Calculated properties

Crystal  Symmetry  Method  Result  experimental value
V4O5(AsO4)2  P1, No. 1  r2SCAN shifted to the HSE06 gap  static index of refraction (electronic only) 2.24; ε_inf 5.00; refractive index at 589 nm 2.38; long-wavelength refractive-index anisotropy 0.160; Δn at 589 nm 0.252; V_d 8.2  -
ordered RbI0.5Br0.25Cl0.25  P2/m, No. 10  r2SCAN shifted to the HSE06 gap with spin–orbit coupling  static index of refraction (electronic only) 1.65; ε_inf 2.72; refractive index at 589 nm 1.68; long-wavelength refractive-index anisotropy 0.005; Δn at 589 nm 0.006; V_d 31  -
Hg3(PO4)Cl  P2_13, No. 198  r2SCAN shifted to the HSE06 gap  static index of refraction (electronic only) 2.20; ε_inf 4.84; refractive index at 589 nm 2.32; V_d 13; photon energy at which the direct absorption coefficient reaches 1 μm⁻¹ 3.70 eV; calculated optical absorption onset relative to E_g 0.11 eV  -
Ra2NpS4  Pbam, No. 55  r2SCAN+rVV10 shifted to the HSE06 gap  static index of refraction (electronic only) 2.23; ε_inf 4.97; refractive index at 589 nm 2.35; long-wavelength refractive-index anisotropy 0.084; Δn at 589 nm 0.142; photon energy at which the direct absorption coefficient reaches 1 μm⁻¹ 2.54 eV  -
EuV2O6(IO3)  Pbcm  r2SCAN shifted to the HSE06 gap  static index of refraction (electronic only) 2.07; ε_inf 4.28; refractive index at 589 nm 2.16; long-wavelength refractive-index anisotropy 0.080; Δn at 589 nm 0.119; photon energy at which the direct absorption coefficient reaches 1 μm⁻¹ 2.71 eV  -
Cu2MnPaO6  P1, No. 1  r2SCAN+U shifted to the HSE06 gap  static index of refraction (electronic only) 2.32; ε_inf 5.40; refractive index at 589 nm 2.47; long-wavelength refractive-index anisotropy 0.251; Δn at 589 nm 0.294; V_d 9.2  -
bismuth tungstate  C2/m, No. 12  r2SCAN shifted to the HSE06 gap  static index of refraction (electronic only) 2.41; ε_inf 5.83; refractive index at 589 nm 2.52; long-wavelength refractive-index anisotropy 0.082; Δn at 589 nm 0.108; V_d 18  -
Ag3OsI2F6  C2/m, No. 12  r2SCAN shifted to the HSE06 gap  static index of refraction (electronic only) 1.98; ε_inf 3.94; refractive index at 589 nm 2.19; long-wavelength refractive-index anisotropy 0.108; Δn at 589 nm 0.199; photon energy at which the direct absorption coefficient reaches 1 μm⁻¹ 2.03 eV  -
calcium carbide  C2/m, No. 12  r2SCAN shifted to the HSE06 gap  static index of refraction (electronic only) 1.93; ε_inf 3.74; refractive index at 589 nm 1.99; long-wavelength refractive-index anisotropy 0.312; Δn at 589 nm 0.357; V_d 23  CaC2 (I4/mmm): refractive index 1.75; CaC2 (orthorhombic): size of the birefringence 0.05
HoH2Br  R-3m, No. 166  r2SCAN+rVV10 shifted to the HSE06 gap  static index of refraction (electronic only) 2.26; ε_inf 5.11; refractive index at 589 nm 2.41; long-wavelength refractive-index anisotropy 0.151; Δn at 589 nm 0.256; photon energy at which the direct absorption coefficient reaches 1 μm⁻¹ 2.73 eV  -
ZrI2Cl  Amm2, No. 38  r2SCAN+rVV10 shifted to the HSE06 gap  static index of refraction (electronic only) 2.87; ε_inf 8.24; long-wavelength refractive-index anisotropy 1.760; Δn at 589 nm 1.527; photon energy at which the direct absorption coefficient reaches 1 μm⁻¹ 0.95 eV; calculated optical absorption onset relative to E_g 0.20 eV  -
C13H13N3O2S  P-1, No. 2  r2SCAN+rVV10 shifted to the HSE06 gap  static index of refraction (electronic only) 1.80; ε_inf 3.22; refractive index at 589 nm 1.85; long-wavelength refractive-index anisotropy 0.372; Δn at 589 nm 0.436; V_d 18  -
TlHoGeCl6  P312  r2SCAN+rVV10 shifted to the HSE06 gap  static index of refraction (electronic only) 1.92; ε_inf 3.68; refractive index at 589 nm 1.98; long-wavelength refractive-index anisotropy 0.031; Δn at 589 nm 0.036; V_d 22  -
K2Zr6O13  C2/m, No. 12  r2SCAN shifted to the HSE06 gap  static index of refraction (electronic only) 1.87; ε_inf 3.51; refractive index at 589 nm 1.90; long-wavelength refractive-index anisotropy 0.078; Δn at 589 nm 0.084; V_d 40  -
BiSbOS2  P4/nmm, No. 129  r2SCAN shifted to the HSE06 gap with spin–orbit coupling  static index of refraction (electronic only) 5.35; ε_inf 28.6; long-wavelength refractive-index anisotropy 3.139; Δn at 589 nm 0.750; photon energy at which the direct absorption coefficient reaches 1 μm⁻¹ 0.35 eV; calculated optical absorption onset relative to E_g 0.00 eV  -
C38H12F10N4  P-1, No. 2  r2SCAN+rVV10 shifted to the HSE06 gap  static index of refraction (electronic only) 2.08; ε_inf 4.35; refractive index at 589 nm 3.04; long-wavelength refractive-index anisotropy 0.808; Δn at 589 nm 2.669; photon energy at which the direct absorption coefficient reaches 1 μm⁻¹ 2.11 eV  -
C4H9Br3FMnN  P2_1, No. 4  r2SCAN+rVV10 shifted to the HSE06 gap  static index of refraction (electronic only) 1.72; ε_inf 2.96; refractive index at 589 nm 1.74; long-wavelength refractive-index anisotropy 0.044; Δn at 589 nm 0.049; V_d 43  -
SmErS2Br2  Pmm2  r2SCAN+rVV10 shifted to the HSE06 gap  static index of refraction (electronic only) 2.13; ε_inf 4.52; refractive index at 589 nm 2.21; long-wavelength refractive-index anisotropy 0.117; Δn at 589 nm 0.154; V_d 18  -
HgBeTe2  Cm, No. 8  r2SCAN+rVV10 shifted to the HSE06 gap  static index of refraction (electronic only) 3.00; ε_inf 9.02; refractive index at 589 nm 3.58; long-wavelength refractive-index anisotropy 0.148; Δn at 589 nm 0.294; photon energy at which the direct absorption coefficient reaches 1 μm⁻¹ 1.77 eV  -
Tl3Mg2SnCl9  P-3m1, No. 164  r2SCAN+rVV10 shifted to the HSE06 gap  static index of refraction (electronic only) 1.96; ε_inf 3.83; refractive index at 589 nm 2.01; long-wavelength refractive-index anisotropy 0.017; Δn at 589 nm 0.017; V_d 23  -
Ba8Bi5F  I-4, No. 82  r2SCAN+rVV10 shifted to the HSE06 gap  static index of refraction (electronic only) 3.14; ε_inf 9.84; refractive index at 589 nm 3.54; long-wavelength refractive-index anisotropy 0.160; Δn at 589 nm 0.150; photon energy at which the direct absorption coefficient reaches 1 μm⁻¹ 1.13 eV  -
HgTeF6  P-31c  r2SCAN shifted to the HSE06 gap  static index of refraction (electronic only) 1.80; ε_inf 3.24; refractive index at 589 nm 1.90; long-wavelength refractive-index anisotropy 0.061; Δn at 589 nm 0.070; V_d 9.5  -
Sr2(HF2)(PF6)F2  P-1, No. 2  r2SCAN shifted to the HSE06 gap  static index of refraction (electronic only) 1.41; ε_inf 1.99; refractive index at 589 nm 1.42; long-wavelength refractive-index anisotropy 0.032; Δn at 589 nm 0.033; V_d 120  -
NaTlInCl3  P2_1/m, No. 11  r2SCAN+rVV10 shifted to the HSE06 gap  static index of refraction (electronic only) 2.43; ε_inf 5.89; refractive index at 589 nm 2.13; long-wavelength refractive-index anisotropy 0.691; Δn at 589 nm 0.724; photon energy at which the direct absorption coefficient reaches 1 μm⁻¹ 1.28 eV  -